Calculated properties

compound; symmetry; case; functional; vibrational energy ħω of O in the fixed host (lower of two modes across the path) [meV]; vibrational energy ħω of O in the fixed host (higher of two modes across the path) [meV]
NiSi2; Fm-3m; O migration by the interstitial mechanism, at the highest saddle for diffusion in three dimensions, O next to 3 Si and 1 Ni; DFT-r2SCAN; 44; 83